HSE06 run on CsNaTiO3 (Cmcm) finished: calculated band gap = 5.16 eV
rev-vdW-DF2 run on BiInS3 (#160) finished: volume = 26.3 Å³ per atom
r²SCAN+rVV10 run on RhI2Cl (#36) finished: hole mass in the heaviest direction = 2.80 mₑ, holes' distance to the next band at their edge = 0.22 eV, electrons' least distance to the next band, among the states near their edge = 0.07 eV, holes' least distance to the next band, among the states near their edge = 0.00 eV, electron mass in the lightest direction within the layers = 1.26 mₑ, ratio of the heaviest to the lightest electron mass within the layers = 2.5
r²SCAN+rVV10 run on Rb2SeI2Br4 (#87) (remark: without LO-TO splitting) finished: top optical phonon = 208 cm⁻¹
BEEF-vdW run on YbCd3 (#194) finished: energy of formation = -0.25 eV per atom
r2SCAN run on Sn2TeI2 (R-3m) finished: hole mass in the heaviest direction = 0.62 mₑ, holes' distance to the next band at their edge = 1.60 eV, electrons' least distance to the next band, among the states near their edge = 0.34 eV, holes' least distance to the next band, among the states near their edge = 1.36 eV, mean hole mass within the layers in r2SCAN = 0.24 mₑ
HSE06 run on GeAs2Te4 (#166) finished: calculated band gap = 0.45 eV
r2SCAN run on C15 HfZn2 (#227) finished: energy of formation = -0.29 eV per atom
r2SCAN run on CsRb(N3)2 (#127) finished: energy of formation = -0.19 eV per atom
HSE06 run on AuOBr (#15) finished: calculated least direct gap = 0.92 eV
r2SCAN run on Na2Sm3Hg2Tl2 (#139) (remark: 4f moments left out; the magnetic order is undecided) finished: largest atomic moment = 0.19 μB, magnetisation = 0.05 T, size of the spin polarisation at Fermi level = 11 %, lead of parallel spins over the best other order = 14 meV per magnetic atom
HSE06 run on Li2TiO3 (#59) finished: calculated least direct gap = 4.53 eV, density = 3.54 g/cm³, energy above competing phases = 20 meV/atom [lab value: Li2TiO3 (C2/c): density 3.43 g/cm³]